Calculated properties

NiPdSnZr(110) surface [F-43m], 6.8 Å thick | GGA-PBEsol | electronic DOS in a window of about ±0.2 eV centered on the Fermi energy: 0.821 states/eV per atom
GaIn8Pt3 [Pm-3m] | GGA-PBEsol | electronic DOS in a window of about ±0.4 eV centered on the Fermi energy: 0.336 states/eV per atom